Computed values

Formula & Space group & System & Functional & Energy relative to the P3m1 structure [meV/atom] \\
\hline
6H-SiC & P6$_3$mc, hexagonal & relaxed from P63mc & PBEsol & -0.16 \\